Simulation summary

r2SCAN+SOC gives the (0001) surface plane of VIr₃ (P6₃/mmc) (8.6 Å slab) a work function of 5.5 eV. r2SCAN predicts that a (0001) film of Au2Ag3 (about 12 Å thick ({111} on the underlying cubic axes)) has a work function of 4.6 eV. r2SCAN+rVV10 predicts that the (110) surface of V5Cr3 (P4/mmm) (6.1 Å film) has a work function of 4.9 eV. HISS gives a (101̄0) slab of Y₂Pt₄InAl (≈8 Å thick, Pt → Ni substitution at the outermost Pt sites) a work function of 3.5 eV.